First-principles data

compound, space group, case, method, remark, result
strontium aluminum niobate, I4/m, "As-for-O substitution (site 1 of 2), 1 out of 24", PBEsol, -, net spin magnetization integrated over the cell 1 μB; maximum site-projected spin moment 0.319 μB
tausonite (strontium titanium oxide), -, "Hf-for-Sr substitution, 1 out of 8", PBEsol+U, "doubtful: the moment doesn't fit the electron count, so bands are partly filled on this k-mesh", net spin magnetization integrated over the cell 0.683 μB; maximum site-projected spin moment 0.115 μB
Ac1 Bi1 Cd2 O6, R3, "Ag-for-Cd substitution (site 2 of 2), 1 out of 6", r2SCAN, -, net spin magnetization integrated over the cell 1 μB; maximum site-projected spin moment 0.392 μB
silicon dioxide, Cc, "Ag-for-Si substitution (site 2 of 2), 1 out of 12", N12, -, net spin magnetization integrated over the cell 3 μB; maximum site-projected spin moment 0.734 μB
Mn1 Na1 O4 Rb2, P2₁/m, "Tc-for-Mn substitution, 1 out of 4", HSE06, "doubtful: the run may have ended in a false, metastable or unconverged electronic or spin state", net spin magnetization integrated over the cell 4 μB
3R-molybdenum(IV) sulfide, -, "I-for-S substitution (site 2 of 2), 1 out of 32", GAM, -, net spin magnetization integrated over the cell 0.999 μB; maximum site-projected spin moment 0.217 μB
2H-tin(IV) sulfide, -, "W-for-Sn substitution, 1 out of 9", rVV10, "doubtful: the moment doesn't fit the electron count, so bands are partly filled on this k-mesh", net spin magnetization integrated over the cell 1.333 μB; maximum site-projected spin moment 0.572 μB
S4 Sn1 W1, Cm, "Fe-for-W substitution, 1 out of 6", HSEsol, -, net spin magnetization integrated over the cell 0.418 μB; maximum site-projected spin moment 2.680 μB
Ba1 K1 Sb1, F4̄3m, "Si-for-Sb substitution, 1 out of 8", PBEsol, -, net spin magnetization integrated over the cell 1 μB; maximum site-projected spin moment 0.473 μB
Bi1 K1 P2 S6, P2₁, "neutral Bi monovacancy, 40 atoms/cell", PBEsol, -, net spin magnetization integrated over the cell 0.982 μB; maximum site-projected spin moment 0.127 μB
monoclinic hafnium dioxide, -, "Cd-for-Hf substitution, 12.5% Cd substitution", r2SCAN, -, net spin magnetization integrated over the cell 2 μB; maximum site-projected spin moment 0.476 μB
Hg1 Rb6 S4, P6₃mc, "Au-for-Hg substitution, 1 out of 4", r²SCAN+D3(BJ)-ATM, -, net spin magnetization integrated over the cell 1 μB; maximum site-projected spin moment 0.262 μB
In4P2AsSb, P-4m2, "Ge substituting for Sb, 1 in 4", PBEsol+D3(BJ), doubtful, net spin magnetization integrated over the cell 0.250 μB; maximum site-projected spin moment 0.084 μB
Al1 Cr1 La3 S7, P6₃, "neutral interstitial La, 24 atoms/cell", PBEsol, "doubtful: the moment doesn't fit the electron count, so bands are partly filled on this k-mesh", net spin magnetization integrated over the cell 0.821 μB; maximum site-projected spin moment 1.776 μB
GdTl9Te6, I4/m, "Zn substituting for Tl (9-fold site), 1 in 18", HSE06+SOC, doubtful, net spin magnetization integrated over the cell 14.83 μB; maximum site-projected spin moment 6.856 μB; max. abs. orbital moment on a single atom 0.011 μB
Ni3V2O8, Cmce, "Li substituting for V, 1 in 4", r²SCAN+rVV10, -, net spin magnetization integrated over the cell 10 μB; maximum site-projected spin moment 1.627 μB
Cu1 Hf1 In1 Se3, Cmcm, "neutral Cu antisite on the Hf site, 36 atoms/cell", PBEsol, "doubtful: the moment doesn't fit the electron count, so bands are partly filled on this k-mesh", net spin magnetization integrated over the cell 0.648 μB; maximum site-projected spin moment 0.120 μB
barium tungsten oxide, P2₁/m, "N-for-O substitution (site 2 of 3), 1 out of 16", revTPSS, -, net spin magnetization integrated over the cell 1 μB; maximum site-projected spin moment 0.456 μB
Ga2 Se2 Te1, I4₁md, "Zn-for-Ga substitution, 1 out of 16", PBEsol, doubtful, net spin magnetization integrated over the cell 0.496 μB; maximum site-projected spin moment 0.097 μB
In4 P3 Sb1, R3m, "neutral Sb monovacancy, 32 atoms/cell", mBEEF, doubtful, net spin magnetization integrated over the cell 0.491 μB; maximum site-projected spin moment 0.055 μB
calcium titanate-type magnesium aluminum oxide, -, "P-for-O substitution (next to 2 Al and 2 Mg), 1 out of 40", BEEF-vdW, -, net spin magnetization integrated over the cell 1.002 μB; maximum site-projected spin moment 0.357 μB
Rb2 S4 Zn3, Ibam, "neutral Zn monovacancy (site 1 of 2), 36 atoms/cell", r²SCAN+D3(BJ)-ATM, -, net spin magnetization integrated over the cell 2 μB; maximum site-projected spin moment 0.300 μB
wurtzite carborundum, -, "Pd-for-Si substitution, 1 out of 24", r²SCAN+D3(BJ)-ATM, -, net spin magnetization integrated over the cell 2 μB; maximum site-projected spin moment 0.444 μB
Cd1 Ge2 O7 Sn1, Imma, "Ag-for-Cd substitution, 1 out of 4", r²SCANh, -, net spin magnetization integrated over the cell 1 μB; maximum site-projected spin moment 0.477 μB
delafossite LaCuO2, R-3m, "V substituting for Cu, 1 in 8", PBEsol, -, net spin magnetization integrated over the cell 2 μB
calcium pyrotantalate, Fd3̄m, "Sb-for-Ca substitution, 1 out of 8", r²SCAN+rVV10, -, net spin magnetization integrated over the cell 1 μB; maximum site-projected spin moment 0.095 μB
Al1 O6 Y3, R3̄, "neutral interstitial Y, 40 atoms/cell", mTASK, -, net spin magnetization integrated over the cell 1 μB; maximum site-projected spin moment 0.183 μB
As2 Ga7 P2 Sb3, Cm, "neutral Ga monovacancy (site 6 of 7), 42 atoms/cell", r2SCAN, doubtful, net spin magnetization integrated over the cell 0.333 μB; maximum site-projected spin moment 0.062 μB
Al3 In5 N8, Pm, "neutral In monovacancy (site 1 of 4), 32 atoms/cell", PBEsol, -, net spin magnetization integrated over the cell 3 μB; maximum site-projected spin moment 0.515 μB
I4 Li2 Mg1, Cmmm, "neutral I antisite on the Mg site, 42 atoms/cell", AM05, -, net spin magnetization integrated over the cell 3.001 μB; maximum site-projected spin moment 0.853 μB
Li2 Na2 O4 Zr1, C2/m, "neutral interstitial Li, 27 atoms/cell", r2SCAN, doubtful: two programs disagree under PBEsol, net spin magnetization integrated over the cell 1 μB
Mo2 S2 Se1 Te1, -, "Br-for-Se substitution in a sheet, 1 out of 6", r2SCAN, -, net spin magnetization integrated over the cell 1 μB; maximum site-projected spin moment 0.453 μB